compound & symmetry & case & theory & result \\
\hline
B2 AlRu & - & Mn at the Ru position (Mn$_{\mathrm{Ru}}$), 1 in 16 & DFT-PBE & unit cell dimension a 3.004 Å; mean dopant–neighbour distance over the 8 closest atoms 2.655 Å; relative change in volume per atom 0.061 % \\
MoSi$_4$C$_5$ & P3m1, trigonal & N at the C position (N$_{\mathrm{C}}$) (site 5 of 5), 5% N & DFT-r2SCAN & unit cell dimension a 3.083 Å; lattice constant c 13.13 Å; mean dopant–neighbour distance over the 4 closest atoms 1.992 Å; relative change in volume per atom -0.575 % \\
chalcopyrite magnesium germanium phosphide & - & - & DFT-PBE & unit cell dimension a 5.801 Å; lattice constant c 10.76 Å \\
HfSn2S6 & - & sheet & DFT-PBE & unit cell dimension a 3.676 Å; b lattice parameter 9.801 Å; ⟨d$_{NN}$⟩ 2.575 Å; thickness d from the bottommost to the topmost atom 2.957 Å; avg. distance from Hf to its 6 NNs 2.575 Å \\